[r2SCAN+rVV10] single Al atom on freestanding 1T-PtS2 monolayer with two S vacancies at nearest sites on opposite faces, where it lands: Bader charge of Al = 2.00 e, Hirshfeld moment of Al = 0.05 μB, net spin moment = 1 μB, shortest Al-Pt distance = 2.31 Å
[r2SCAN+rVV10] clean Mo(110), reaction OH* → O* + H* (ligand's decomposition on a metal; following H2O → OH* + H), 1.12 nm² cell: zero-point correction to the activation barrier = -0.18 eV, zero-point correction to the reaction energy = -0.11 eV
[rev-vdW-DF2] sublimation 1/2 Al2(C12H26N2O2)2(Me)2(s) → AlC13H29N2O2(g) (C12H26N2O2 has SMILES CN(C)CCN(CC(C)(C)[O-])CC(C)(C)[O-]), molecular crystal, space group P21/c, 2 formula units per primitive cell (remark: this method missed its lab check on differences between like compounds; this functional's sublimation energies depend on the pseudopotentials): static sublimation energy (no vibrations) = 180.4 kJ/mol, sublimation enthalpy at 298 K (estimated as the static energy minus 2RT) = 175.4 kJ/mol
[r2SCAN+rVV10//rev-vdW-DF2] the reaction Ru(CH3NC(CH3)NCH2)(Me-amd)(CO)2* → Ru(Me-amd)(CO)2* + CH3NC(CH3)NCH2* on Ru(10-11), Me-amd: N,N'-dimethylacetamidinate (remark: this method puts whole depositions too far uphill): reaction energy (each species adsorbed separately) = -0.93 eV
[ωB97M-V//ωB97X-D3(BJ)] gas-phase addition reaction of MoOCl4 with H2 giving MoH(OH)Cl4: Eckart tunneling factor at the highest transition state (100 °C) = 41, Eckart tunneling factor at the highest transition state (200 °C) = 5.6, Eckart tunneling factor at the highest transition state (300 °C) = 2.9, Eckart tunneling factor at the highest transition state (400 °C) = 2.1
[LAK] interstitial H in a stack of amorphous SiO2 between TaN(001) electrodes with 4.0 extra O per nm², 1.6 Å from the electrode's outer plane at interface 1, 8.0×10¹³ per cm² (remark: one site in one model; only its sign was checked against measurements): shift of the electron barrier (positive if the effective work function rises) = 0.24 eV
[ωB97X-D3(BJ)] post-reaction complex of the ligand exchange MoCl5 + AlI3 → MoCl4I + AlClI2 in the gas phase, doublet: entropy at 298 K and 1 bar relative to the separated reactants = -188.4 J/(mol K), Cl-Al distance (additional bond between the two reactants) = 2.24 Å, Cl-Al Mayer bond order (additional bond between the two reactants) = 0.70, total Hirshfeld charge on the first reactant's atoms = 0.08 e, net spin population on the first reactant's atoms = 0.91
[optB88-vdW//r2SCAN+rVV10] amorphous SiO2 with 4.1 OH/nm², FC6H4NH2 adsorbed, 1.45 nm² cell (remark: not checked against measurements; one patch of a glass that a learned potential made; the slab has a lower form): molecular adsorption energy (negative if bound) = -1.34 eV
[DFT-r2SCAN] ScPt2Sn [Fm-3m], r2SCAN structure (remark: the lattice has imaginary phonons at 295 K in one or more functionals): mean Fermi velocity = 7.27 ×10⁵ m/s
[PBE0-D3(BJ)] gas-phase reaction BCl2(NHtBu) → BCl2(NH2) + Me2C=CH2 (remark: not checked against measurements): activation enthalpy at 298 K (one step) = 288.3 kJ/mol, activation entropy at 298 K and 1 bar (one step) = 26 J/(mol K)
[LAK on r2SCAN geometries] amorphous InGaZnO4 (cooled at 3 K/ps), O atom (bonded to 2 In and 2 Zn; 2.63 Å from the defect) at an O vacancy (charge +2; the missing O was bonded to 1 In, 1 Ga and 1 Zn; nearest metals Zn at 2.2 Å, Ga at 2.5 Å, In at 2.7 Å, Ga at 3.2 Å and In at 3.4 Å) (remark: such values missed their lab check; a learned potential made the glass): quadrupole coupling C_Q of ¹⁷O = 2.56 MHz
[DFT-PBEsol] wurtzite ZnO co-doped with Na (8.33% of cation sites) and In (8.33% of cation sites), stress-free, one quasi-random Zn40Na4In4O48 cell (remark: the same calculation in r2SCAN+rVV10 missed its lab check; the gap is narrow, which makes responses unsure): optical permittivity perpendicular to c = 5.66, optical permittivity along c = 5.63